Relaxed structures from a DFT study of interstitial H near the interface of ZrO2/SiO2 on Si(001)

They can include metastable forms and reference structures, such as a clean host or a free molecule. Learned potentials proposed many of the starting structures, and made any amorphous part.

A periodic cell (H5O130Si122Zr33, charge +1), relaxed in HSE06:
290
Lattice="10.8885 0 0 0 10.8885 0 1.0815 -0.3679 38.1182" pbc="T T T"
O 2.873 2.706 0.142
O 8.33 8.089 0.217
Si 4.04 3.837 0.324
Si 9.464 9.248 0.3
Si 2.006 7.053 0.448
Si 1.619 1.71 0.456
Si 7.202 6.963 0.529
Si 4.108 9.377 0.464
Si 7.504 1.785 0.601
Si 9.174 3.559 0.65
Si 0.239 8.143 1.597
Si 2.838 0.04 1.663
Si 8.48 0.003 1.738
Si 5.677 2.769 1.693
Si 3.031 5.443 1.756
Si 8.306 5.374 1.83
Si 5.639 8.183 1.78
Si 0.11 2.747 1.873
Si 4.275 1.372 3.019
Si 9.781 6.781 3.037
Si 1.532 9.527 3.044
Si 1.558 4.143 3.103
Si 7.037 9.562 3.081
Si 9.787 1.28 3.213
Si 6.927 4.096 3.194
Si 4.347 6.79 3.162
Si 5.635 0.018 4.418
Si 2.929 2.731 4.412
Si 2.916 8.178 4.419
Si 8.404 8.158 4.404
Si 8.354 2.695 4.463
Si 0.215 5.478 4.473
Si 0.254 10.831 4.529
Si 5.646 5.457 4.571
Si 1.606 1.365 5.822
Si 6.987 1.356 5.811
Si 4.251 4.073 5.837
Si 9.734 4.08 5.804
Si 1.57 6.836 5.813
Si 7.059 6.828 5.838
Si 4.288 9.534 5.794
Si 9.735 9.489 5.829
Si 8.364 -0.009 7.144
Si 2.954 0.01 7.189
Si 0.215 2.722 7.163
Si 5.64 2.721 7.167
Si 8.395 5.441 7.192
Si 2.911 5.465 7.166
Si 0.208 8.151 7.193
Si 5.664 8.184 7.169
Si 9.718 1.355 8.506
Si 1.562 4.109 8.522
Si 7.001 4.075 8.527
Si 4.295 6.804 8.522
Si 1.573 9.522 8.528
Si 7.029 9.541 8.534
Si 4.316 1.372 8.553
Si 9.746 6.8 8.566
Si 5.696 0.019 9.898
Si 11.059 -0.027 9.856
Si 8.349 2.702 9.881
Si 2.957 2.779 9.864
Si 5.65 5.44 9.888
Si 11.101 5.438 9.914
Si 2.954 8.176 9.886
Si 8.37 8.171 9.905
Si 1.563 1.375 11.099
Si 9.686 4.081 11.224
Si 1.588 6.817 11.247
Si 6.989 6.811 11.248
Si 4.357 9.53 11.229
Si 7.028 1.354 11.316
Si 4.319 4.101 11.3
Si 9.708 9.533 11.293
Si 2.971 0.085 12.427
Si 11.061 2.65 12.459
Si 2.97 5.513 12.632
Si 8.341 5.46 12.601
Si 11.111 8.171 12.604
Si 8.332 -0.044 12.723
Si 5.678 2.726 12.684
Si 5.684 8.175 12.661
Si 1.531 4.039 13.732
Si 1.673 9.605 13.769
Si 4.28 1.31 13.957
Si 9.785 1.322 13.956
Si 9.732 6.816 13.959
Si 7.016 4.12 14.052
Si 4.26 6.913 14.08
Si 7.006 9.475 14.18
Si 2.624 2.518 15.091
Si 10.935 5.178 15.09
Si 0.564 0.185 15.183
Si 8.726 2.968 15.216
Si 3.285 8.772 15.24
Si 5.862 5.763 15.345
Si 5.098 10.395 15.256
Si 8.245 7.847 15.495
O 1.568 1.392 15.627
O 9.841 4.084 15.695
O 7.066 6.766 15.795
H 0.829 5.799 16.18
O 3.043 3.333 16.435
O 8.174 2.208 16.555
O 11.211 10.253 16.587
H 5.373 -0.067 16.659
O 2.501 8.659 16.711
O 5.141 5.397 16.761
O 8.91 8.102 16.989
Si 1.296 9.37 17.553
Si 2.586 3.398 17.981
O 6.478 3.543 17.974
O 10.043 5.94 18.041
Si 7.873 2.731 18.051
O 1.072 4.008 18.121
Si 5.318 4.648 18.168
Si 9.796 7.529 18.229
O 11.234 8.265 18.253
O 9.228 3.503 18.534
O 2.65 1.919 18.603
O 3.827 4.213 18.664
Si 10.506 4.519 18.677
O 1.974 10.27 18.717
O 7.508 1.517 19.03
O 5.932 5.574 19.353
Si 2.055 0.769 19.542
O 9.038 7.774 19.676
O 11.442 1.256 19.942
O 6.655 10.118 20.048
Si 7.539 0.577 20.322
O 10.715 4.748 20.259
O 9.12 0.255 20.56
O 2.93 0.605 20.893
Si 6.365 5.205 20.867
Si 10.4 1.033 21.127
O 7.815 4.574 21.168
Si 9.203 8.009 21.273
Zr 5.978 8.818 21.345
O 5.278 4.168 21.512
O 6.338 6.669 21.581
O 7.058 1.246 21.708
O 10.359 8.974 21.684
O 3.254 5.781 21.762
Zr 9.721 4.481 21.867
O 10.038 2.418 21.958
O 4.141 8.255 21.999
O 9.332 6.605 22.133
O 7.845 8.573 22.072
O 2.84 3.176 22.232
Si 3.89 4.384 22.27
O 1.548 7.704 22.256
O 11.086 0.305 22.41
Si 3.015 7.2 22.476
O 5.403 10.28 22.654
Zr 3.12 1.054 22.799
O 11.278 4.814 23.233
Zr 0.694 9.247 23.206
Zr 7.576 6.64 23.386
O 2.593 9.987 23.371
Zr 6.575 0.876 23.595
O 4.862 1.934 23.665
O 1.609 1.842 23.831
O 3.858 4.6 23.928
O 6.466 5.027 23.941
Zr 10.435 1.566 24.03
O 8.85 4.889 24.022
O 8.412 2.013 24.096
O 3.337 7.214 24.145
O 5.883 7.618 24.15
Zr 1.852 3.852 24.246
Zr 4.442 9.213 24.217
O 10.638 -0.24 24.842
Zr 10.416 6.042 24.817
O 11.454 7.855 24.777
O 8.712 7.452 24.869
O 6.229 10.172 24.983
Zr 7.514 3.634 25.135
Zr 5.036 5.942 25.088
O 3.712 0.325 25.217
O 10.996 3.09 25.353
O 6.569 1.7 25.618
O 1.368 5.5 25.555
Zr 4.529 2.203 25.81
O 2.71 3.047 26.004
O 5.591 4.027 26.063
Zr 2.128 7.337 26.116
O 3.703 8.77 26.134
O 6.693 6.288 26.461
O 3.744 6.032 26.625
O 8.611 9.774 26.632
O 9.777 6.016 26.705
Zr 6.818 -0.221 26.85
Zr 8.304 7.588 26.874
Zr 10.528 10.443 26.901
O 1.477 0.801 27.012
O 7.989 3.757 27.043
O 1.28 9.144 27.01
Zr 3.036 10.476 27.03
O 9.941 1.48 27.17
Zr 0.933 2.743 27.237
O 4.712 0.918 27.476
O 6.492 8.853 27.697
Zr 6.506 4.92 28.011
O 9.98 7.943 28.148
O 1.892 6.877 28.181
O 7.262 1.147 28.308
O 10.391 3.934 28.339
Zr 8.888 2.501 28.536
O 2.235 3.779 28.471
O 4.905 3.685 28.608
Zr 3.363 5.481 28.571
O 8.029 6.182 28.677
Zr 9.961 5.888 28.877
O 5.189 6.407 28.975
O 2.796 9.675 29.024
O 10.62 10.343 29.019
Zr 0.831 8.527 29.123
Zr 5.604 1.889 29.338
O 0.894 1.873 29.546
Zr 5.775 8.337 29.525
O 7.296 3.462 29.562
O 5.397 10.488 29.814
O 3.73 1.507 30.049
Zr 2.34 2.942 30.343
O 11.057 6.966 30.274
O 9.244 1.87 30.435
O 2.883 5.157 30.518
O 7.367 8.22 30.552
Zr 3.602 10.361 30.672
Zr 10.869 0.484 30.752
O 9.552 4.655 30.964
O 4.437 8.483 31.085
O 0.922 9.376 31.051
O 5.841 2.512 31.423
Zr 7.92 3.256 31.56
O 1.949 0.88 31.792
O 1.083 3.724 31.822
Si 7.694 8.423 32.117
O 3.521 3.431 32.24
Si 10.6 4.513 32.169
O 7.064 4.94 32.272
Zr 11.138 7.916 32.322
O 9.155 7.863 32.38
O 9.856 0.079 32.452
Zr 2.547 5.256 32.47
O 2.428 7.261 32.474
O 7.438 9.965 32.504
Si 4.834 2.631 32.696
O 7.824 1.727 32.803
O 11.29 5.836 32.797
O 6.501 7.6 32.949
O 3.232 9.873 32.886
Si 8.391 0.257 33.109
O 4.249 1.169 33.103
O 4.726 5.966 33.148
Zr 4.117 8.009 33.14
Si 2.753 0.506 33.17
O 9.827 3.606 33.298
Si 6.38 5.947 33.293
O 5.415 3.339 34.053
O 11.15 8.747 34.123
O 1.949 0.794 34.508
O 8.234 0.083 34.73
O 2.514 5.191 34.695
O 7.182 5.848 34.706
Si 9.985 3.443 34.952
O 3.436 7.645 35.011
H 2.872 4.396 35.131
O 11.516 2.889 35.312
O 8.788 2.505 35.446
O 9.248 7.459 35.44
O 3.425 2.681 35.519
O 9.623 4.912 35.505
Si 5.112 2.811 35.58
Si 10.727 8.152 35.554
O 6.18 1.578 35.707
Si 1.942 1.932 35.662
Si 8.47 6.06 35.69
Si 2.464 6.559 35.695
Si 7.8 1.249 35.759
O 11.819 6.982 35.838
O 5.427 3.805 36.826
O 10.819 9.193 36.815
O 1.916 1.217 37.102
O 2.847 5.93 37.124
O 7.847 6.002 37.18
O 8.136 0.799 37.257
H 10.716 3.612 37.429
H 5.826 9.577 37.363
O 4.099 7.88 38.105

A periodic cell (H5O130Si122Zr33, charge -1), relaxed in HSE06:
290
Lattice="10.8885 0 0 0 10.8885 0 1.0815 -0.3679 38.1182" pbc="T T T"
O 2.852 2.685 0.204
Si 4.028 3.81 0.296
O 8.313 8.082 0.282
Si 9.462 9.228 0.313
Si 1.588 1.685 0.425
Si 1.983 6.997 0.386
Si 4.088 9.34 0.435
Si 7.193 6.937 0.528
Si 7.514 1.764 0.584
Si 9.176 3.541 0.65
Si 2.817 0.008 1.635
Si 0.239 8.102 1.58
Si 8.474 -0.015 1.744
Si 5.669 2.739 1.669
Si 3.02 5.418 1.733
Si 8.297 5.347 1.833
Si 5.619 8.157 1.77
Si 0.099 2.715 1.876
Si 4.264 1.338 2.994
Si 9.776 6.755 3.029
Si 1.524 9.492 3.027
Si 1.556 4.115 3.089
Si 4.329 6.761 3.149
Si 7.022 9.536 3.071
Si 9.775 1.257 3.221
Si 6.914 4.061 3.184
Si 5.62 -0.009 4.407
Si 2.923 2.7 4.396
Si 8.394 8.13 4.394
Si 2.905 8.151 4.411
Si 8.341 2.67 4.465
Si 0.209 5.447 4.463
Si 0.248 10.797 4.52
Si 5.632 5.428 4.558
Si 1.599 1.336 5.811
Si 6.972 1.326 5.807
Si 4.24 4.043 5.828
Si 9.725 4.055 5.8
Si 1.559 6.808 5.806
Si 7.047 6.799 5.828
Si 4.277 9.506 5.788
Si 9.725 9.461 5.822
Si 8.353 -0.037 7.14
Si 2.943 -0.017 7.184
Si 0.206 2.692 7.157
Si 5.628 2.694 7.164
Si 2.901 5.436 7.16
Si 8.385 5.415 7.187
Si 11.085 8.123 7.189
Si 5.654 8.156 7.162
Si 9.707 1.328 8.502
Si 6.99 4.049 8.523
Si 1.552 4.081 8.518
Si 4.285 6.776 8.518
Si 1.561 9.495 8.524
Si 7.018 9.512 8.531
Si 4.304 1.346 8.551
Si 9.735 6.773 8.565
Si 11.048 -0.053 9.854
Si 5.685 -0.008 9.897
Si 8.34 2.676 9.879
Si 2.945 2.753 9.865
Si 5.64 5.413 9.886
Si 11.089 5.41 9.914
Si 2.943 8.15 9.883
Si 8.358 8.144 9.906
Si 1.55 1.349 11.102
Si 9.674 4.054 11.227
Si 1.578 6.79 11.245
Si 4.345 9.505 11.229
Si 7.018 1.329 11.316
Si 4.308 4.076 11.301
Si 6.978 6.783 11.251
Si 9.698 9.507 11.293
Si 2.959 0.059 12.43
Si 11.051 2.625 12.465
Si 8.328 5.431 12.607
Si 2.96 5.49 12.635
Si 11.102 8.144 12.604
Si 8.322 -0.069 12.723
Si 5.669 2.702 12.687
Si 5.673 8.15 12.662
Si 1.523 4.015 13.737
Si 1.66 9.579 13.773
Si 4.268 1.288 13.96
Si 9.771 1.296 13.962
Si 9.722 6.79 13.959
Si 7.001 4.093 14.065
Si 4.249 6.892 14.086
Si 6.998 9.448 14.181
Si 2.615 2.499 15.103
Si 10.924 5.153 15.094
Si 0.551 0.159 15.189
Si 8.711 2.936 15.231
Si 3.273 8.754 15.249
Si 5.091 10.373 15.256
Si 5.846 5.742 15.358
Si 8.241 7.823 15.502
O 1.556 1.369 15.616
O 9.828 4.058 15.684
O 7.059 6.742 15.787
H 0.818 5.775 16.182
O 3.026 3.308 16.446
O 8.172 2.175 16.57
O 11.204 10.234 16.592
H 5.369 -0.088 16.656
O 2.496 8.654 16.718
O 5.12 5.395 16.771
O 8.911 8.08 16.983
Si 1.291 9.362 17.574
O 6.478 3.546 17.932
Si 2.575 3.378 18.002
O 10.039 5.924 18.038
Si 7.863 2.72 18.068
O 1.065 3.998 18.125
Si 5.316 4.64 18.181
Si 9.789 7.511 18.243
O 11.23 8.245 18.247
O 9.226 3.49 18.524
O 2.637 1.899 18.616
O 3.825 4.193 18.663
Si 10.499 4.508 18.704
O 1.966 10.265 18.727
O 7.464 1.524 19.048
O 5.937 5.559 19.355
Si 2.052 0.756 19.584
O 9.026 7.773 19.669
O 11.436 1.241 19.962
O 6.635 10.115 20.06
Si 7.521 0.571 20.344
O 10.71 4.745 20.272
O 9.11 0.267 20.532
O 2.931 0.594 20.919
Si 6.379 5.213 20.882
Si 10.38 1.033 21.146
O 7.823 4.558 21.143
Si 9.202 8.017 21.275
Zr 5.967 8.835 21.4
O 5.281 4.186 21.518
O 6.37 6.686 21.568
O 10.384 8.965 21.642
O 7.06 1.234 21.731
O 3.247 5.777 21.759
Zr 9.716 4.481 21.907
O 4.12 8.246 21.889
O 10.029 2.427 21.954
O 9.32 6.608 22.119
O 7.864 8.601 22.083
O 2.866 3.166 22.242
Si 3.893 4.392 22.287
O 1.542 7.697 22.254
O 11.033 0.293 22.429
Si 3.018 7.211 22.458
O 5.359 10.31 22.681
Zr 3.152 1.048 22.848
O 11.284 4.81 23.234
Zr 0.687 9.24 23.214
Zr 7.588 6.673 23.413
O 2.584 9.972 23.367
Zr 6.581 0.881 23.64
O 4.883 1.963 23.686
O 1.608 1.829 23.816
O 3.855 4.625 23.934
O 6.473 5.059 23.926
O 8.858 4.901 24.014
Zr 10.436 1.563 24.072
O 8.414 2.023 24.096
O 3.36 7.249 24.121
O 5.885 7.661 24.113
Zr 1.855 3.845 24.264
Zr 4.427 9.245 24.265
Zr 10.424 6.044 24.845
O 11.461 7.853 24.776
O 10.64 10.639 24.843
O 8.728 7.467 24.878
O 6.235 10.183 25.003
Zr 7.503 3.649 25.14
Zr 5.038 5.965 25.094
O 3.717 0.327 25.188
O 11.014 3.094 25.359
O 6.58 1.713 25.631
O 1.388 5.504 25.55
Zr 4.541 2.213 25.844
O 2.72 3.039 25.997
O 5.587 4.039 26.034
Zr 2.143 7.333 26.141
O 3.714 8.783 26.154
O 6.705 6.292 26.439
O 3.762 6.055 26.621
O 8.606 9.782 26.633
O 9.796 6.025 26.713
Zr 6.807 -0.235 26.898
Zr 8.307 7.601 26.904
Zr 10.521 10.449 26.921
O 1.483 0.804 26.993
O 7.992 3.775 27.029
O 1.285 9.149 27.005
O 9.936 1.491 27.148
Zr 3.026 10.479 27.064
Zr 0.951 2.747 27.292
O 4.717 0.897 27.462
O 6.511 8.837 27.713
Zr 6.506 4.935 28.024
O 1.912 6.899 28.176
O 9.974 7.956 28.152
O 7.272 1.159 28.3
O 10.391 3.954 28.331
Zr 8.893 2.514 28.534
O 2.265 3.791 28.453
O 4.928 3.677 28.578
Zr 3.372 5.495 28.639
O 8.035 6.196 28.669
Zr 9.971 5.897 28.912
O 5.224 6.41 28.983
O 2.808 9.698 29.028
O 10.621 10.369 28.987
Zr 0.832 8.543 29.13
Zr 5.609 1.887 29.362
O 0.894 1.919 29.489
O 7.309 3.484 29.555
Zr 5.808 8.346 29.591
O 5.433 10.514 29.794
O 3.731 1.53 30.033
O 11.095 6.966 30.25
O 9.242 1.876 30.418
Zr 2.346 2.997 30.38
O 2.893 5.144 30.506
O 7.443 8.223 30.538
Zr 10.895 0.522 30.739
Zr 3.635 10.371 30.7
O 9.562 4.665 30.949
O 0.888 9.42 31.008
O 4.503 8.535 31.121
O 5.869 2.475 31.415
Zr 7.935 3.257 31.572
O 1.893 0.976 31.751
O 1.087 3.757 31.837
Si 7.802 8.421 32.108
O 3.563 3.462 32.196
Si 10.61 4.549 32.168
O 7.077 4.914 32.286
O 9.267 7.884 32.354
Zr 11.276 7.942 32.361
O 7.571 9.978 32.443
O 9.948 0.172 32.478
O 2.418 7.286 32.465
Zr 2.574 5.309 32.637
Si 4.819 2.595 32.664
O 7.86 1.736 32.819
O 11.245 5.876 32.804
O 3.013 9.854 32.753
O 6.636 7.581 32.929
O 4.193 1.124 32.983
Si 8.463 0.272 33.1
Si 2.68 0.493 33.119
O 4.789 6.02 33.206
O 9.829 3.63 33.296
Si 6.426 5.967 33.292
Zr 4.218 8.108 33.319
O 5.424 3.254 34.029
O 11.189 8.744 34.181
H 5.109 9.521 34.163
O 1.902 0.798 34.471
O 2.411 5.175 34.602
O 8.31 0.078 34.722
O 7.224 5.818 34.713
Si 10.018 3.446 34.941
O 3.381 7.578 35.059
O 11.527 2.88 35.327
O 3.503 2.483 35.55
O 8.825 2.507 35.462
O 9.655 4.902 35.535
O 9.255 7.459 35.482
Si 1.965 1.927 35.632
Si 5.123 2.75 35.556
Si 2.413 6.415 35.634
Si 10.753 8.121 35.586
Si 7.849 1.237 35.739
O 6.242 1.565 35.728
Si 8.499 6.045 35.688
O 11.8 6.949 35.949
O 5.425 3.753 36.821
O 10.807 9.184 36.85
O 1.876 1.218 37.096
O 2.826 5.839 37.112
O 8.19 0.77 37.247
O 7.864 5.975 37.189
H 5.819 9.543 37.347
H 10.744 3.603 37.445
O 4.086 7.834 38.108

A periodic cell (H5O130Si122Zr33, charge -1), relaxed in HSE06:
290
Lattice="10.8885 0 0 0 10.8885 0 1.0815 -0.3679 38.1182" pbc="T T T"
O 2.908 2.68 0.229
Si 4.076 3.815 0.301
O 8.419 8.161 0.307
Si 2.08 7.011 0.359
Si 9.575 9.303 0.361
Si 1.663 1.659 0.47
Si 7.33 6.975 0.514
Si 4.175 9.364 0.459
Si 7.579 1.785 0.619
Si 9.264 3.537 0.687
Si 0.335 8.112 1.581
Si 2.907 0.013 1.681
Si 5.733 2.766 1.685
Si 3.085 5.432 1.735
Si 8.544 0.015 1.789
Si 8.393 5.37 1.84
Si 5.713 8.156 1.758
Si 0.178 2.708 1.913
Si 4.343 1.359 3.021
Si 9.865 6.774 3.041
Si 1.628 4.129 3.103
Si 4.407 6.772 3.144
Si 1.603 9.492 3.05
Si 7.092 9.543 3.084
Si 6.989 4.091 3.187
Si 9.844 1.274 3.265
Si 5.691 -0.001 4.423
Si 2.991 2.714 4.415
Si 8.466 8.14 4.404
Si 2.985 8.154 4.425
Si 8.404 2.694 4.483
Si 0.28 5.458 4.479
Si 0.318 10.798 4.54
Si 5.7 5.443 4.565
Si 1.662 1.347 5.825
Si 7.037 1.34 5.82
Si 4.307 4.059 5.84
Si 9.788 4.073 5.817
Si 1.63 6.817 5.82
Si 7.112 6.814 5.837
Si 4.343 9.518 5.803
Si 9.788 9.469 5.84
Si 3.001 -0.008 7.197
Si 8.414 -0.027 7.152
Si 0.263 2.701 7.168
Si 5.686 2.704 7.175
Si 2.963 5.445 7.175
Si 8.441 5.428 7.201
Si 0.258 8.128 7.2
Si 5.715 8.166 7.175
Si 9.762 1.339 8.515
Si 1.606 4.091 8.528
Si 7.044 4.06 8.534
Si 4.341 6.788 8.53
Si 1.615 9.506 8.535
Si 7.074 9.526 8.542
Si 4.357 1.358 8.562
Si 9.789 6.785 8.576
Si 5.734 0.002 9.905
Si 11.098 -0.046 9.867
Si 8.387 2.683 9.889
Si 2.993 2.76 9.876
Si 5.689 5.42 9.898
Si 11.138 5.416 9.922
Si 2.992 8.158 9.894
Si 8.409 8.154 9.916
Si 1.595 1.359 11.114
Si 9.717 4.063 11.235
Si 4.389 9.518 11.235
Si 7.06 1.338 11.325
Si 4.351 4.084 11.311
Si 1.621 6.798 11.252
Si 7.023 6.794 11.259
Si 9.742 9.515 11.304
Si 3.001 0.067 12.442
Si 11.087 2.631 12.473
Si 8.367 5.438 12.614
Si 2.996 5.495 12.643
Si 11.14 8.146 12.613
Si 8.359 -0.063 12.731
Si 5.707 2.707 12.697
Si 5.708 8.159 12.665
Si 1.553 4.024 13.745
Si 1.695 9.586 13.777
Si 4.303 1.298 13.976
Si 9.8 1.306 13.968
Si 9.755 6.796 13.97
Si 7.034 4.105 14.07
Si 4.278 6.907 14.085
Si 7.025 9.457 14.184
Si 2.637 2.502 15.109
Si 10.953 5.158 15.107
Si 0.576 0.16 15.188
Si 8.737 2.944 15.239
Si 3.299 8.763 15.262
Si 5.121 10.379 15.27
Si 5.867 5.752 15.355
Si 8.259 7.83 15.499
O 1.586 1.364 15.619
O 9.86 4.058 15.697
O 7.082 6.746 15.795
H 0.848 5.778 16.196
O 3.022 3.314 16.457
O 8.178 2.183 16.57
O 11.217 10.231 16.586
H 5.407 -0.086 16.67
O 2.512 8.658 16.727
O 5.113 5.408 16.755
O 8.924 8.102 16.978
Si 1.298 9.362 17.575
O 6.463 3.558 17.908
Si 2.56 3.386 18.009
O 10.03 5.933 18.029
Si 7.846 2.729 18.062
O 1.049 4.005 18.134
Si 5.3 4.65 18.165
Si 9.789 7.521 18.238
O 11.235 8.246 18.25
O 9.203 3.502 18.528
O 2.618 1.911 18.631
O 3.812 4.207 18.659
Si 10.48 4.518 18.703
O 1.961 10.273 18.729
O 7.427 1.542 19.044
O 5.917 5.568 19.339
Si 2.025 0.764 19.588
O 9.006 7.78 19.654
O 11.401 1.238 19.95
O 6.584 10.129 20.045
Si 7.477 0.579 20.334
O 10.676 4.761 20.272
O 9.067 0.273 20.514
O 2.892 0.602 20.929
Si 6.326 5.222 20.874
Si 10.337 1.039 21.129
O 7.767 4.567 21.147
Si 9.153 8.024 21.262
Zr 5.91 8.849 21.385
O 5.22 4.197 21.5
O 6.307 6.695 21.556
O 10.325 8.979 21.639
O 7.017 1.234 21.725
O 3.187 5.79 21.742
O 9.978 2.434 21.934
Zr 9.665 4.49 21.895
O 4.061 8.259 21.874
O 9.265 6.616 22.105
O 7.807 8.605 22.058
O 2.806 3.178 22.234
O 1.482 7.71 22.238
Si 3.833 4.405 22.271
O 10.983 0.303 22.418
Si 2.958 7.224 22.441
O 5.309 10.317 22.673
Zr 3.091 1.062 22.859
O 11.222 4.829 23.225
Zr 11.516 9.249 23.206
Zr 7.527 6.678 23.392
O 2.523 9.978 23.36
Zr 6.522 0.893 23.633
O 4.832 1.981 23.677
O 1.536 1.849 23.803
O 3.792 4.641 23.918
O 6.41 5.069 23.911
O 8.795 4.912 24.002
Zr 10.37 1.571 24.052
O 8.35 2.039 24.084
O 3.298 7.262 24.105
O 5.825 7.675 24.096
Zr 4.365 9.254 24.249
Zr 1.793 3.861 24.251
O 10.566 -0.238 24.83
Zr 10.356 6.051 24.836
O 11.397 7.857 24.762
O 8.667 7.484 24.852
O 6.155 10.2 25.005
Zr 7.445 3.663 25.133
Zr 4.974 5.98 25.075
O 3.64 0.355 25.16
O 10.935 3.108 25.343
O 6.521 1.725 25.628
O 1.314 5.512 25.551
Zr 4.477 2.229 25.836
O 2.655 3.044 25.965
O 5.526 4.056 26.017
Zr 2.071 7.347 26.133
O 3.642 8.802 26.14
O 6.636 6.308 26.415
O 3.686 6.067 26.598
O 8.524 9.816 26.606
O 9.706 6.032 26.703
Zr 6.725 -0.203 26.896
Zr 8.228 7.632 26.868
Zr 10.44 10.463 26.912
O 1.392 0.82 26.956
O 7.93 3.794 27.025
O 1.204 9.161 26.986
Zr 2.935 10.496 27.035
O 9.855 1.509 27.159
Zr 0.858 2.755 27.267
O 4.646 0.895 27.442
O 6.471 8.84 27.705
Zr 6.433 4.938 27.996
O 9.894 7.984 28.111
O 1.83 6.907 28.169
O 7.195 1.189 28.294
O 2.204 3.747 28.404
O 10.315 3.978 28.356
O 4.854 3.677 28.531
Zr 8.826 2.526 28.565
Zr 3.282 5.474 28.605
O 7.927 6.262 28.665
Zr 9.862 5.924 28.886
O 5.142 6.387 28.951
O 2.683 9.754 29
O 10.537 10.371 28.983
Zr 11.631 8.55 29.128
Zr 5.527 1.912 29.348
O 11.681 1.9 29.48
O 7.226 3.515 29.553
Zr 5.786 8.287 29.554
O 5.388 10.523 29.773
O 3.646 1.542 30.002
O 10.934 6.992 30.241
O 9.151 1.868 30.428
Zr 2.223 2.995 30.363
O 2.705 5.11 30.432
Zr 3.591 10.395 30.631
Zr 10.8 0.507 30.738
O 7.3 8.208 30.699
O 4.367 8.487 30.937
O 9.399 4.648 31.031
O 11.663 9.409 31.017
O 5.754 2.52 31.393
Zr 7.796 3.287 31.592
O 1.827 0.916 31.779
O 0.935 3.743 31.787
O 3.402 3.41 32.192
Si 10.492 4.544 32.214
Si 7.621 8.403 32.272
O 9.762 0.056 32.403
O 6.949 4.87 32.429
Zr 11.095 7.981 32.395
O 2.204 7.364 32.458
O 9.102 7.926 32.533
Zr 2.457 5.314 32.57
O 4.324 6.022 32.588
Si 4.716 2.632 32.656
O 3.161 9.854 32.719
O 7.329 9.949 32.66
O 7.762 1.733 32.821
O 11.105 5.904 32.797
O 4.173 1.136 32.994
Zr 4.064 7.876 33.012
Si 8.338 0.265 33.126
Si 2.685 0.455 33.108
O 6.479 7.508 33.103
O 9.844 3.625 33.415
Si 6.632 5.896 33.629
O 5.348 3.254 34.023
O 11.269 8.887 34.178
O 1.975 0.669 34.517
O 7.987 5.848 34.518
O 2.406 5.259 34.575
H 5.581 5.685 34.607
O 8.362 0.16 34.76
Si 10.146 3.436 35.028
O 3.675 7.548 34.956
O 11.606 2.746 35.357
O 3.539 2.41 35.596
O 8.872 2.604 35.573
Si 5.138 2.751 35.558
Si 2.634 6.476 35.598
Si 11.019 8.311 35.647
O 6.295 1.603 35.724
Si 2.028 1.805 35.674
O 10.077 4.895 35.721
O 9.608 7.517 35.651
Si 7.908 1.311 35.787
Si 8.946 6.069 35.759
O 1.274 7.25 36.016
O 5.446 3.759 36.819
O 10.976 9.354 36.927
O 1.958 1.117 37.148
O 3.023 5.85 37.068
O 8.092 5.995 37.154
O 8.226 0.8 37.285
H 5.898 9.59 37.377
H 10.877 3.559 37.491
O 4.165 7.875 38.11
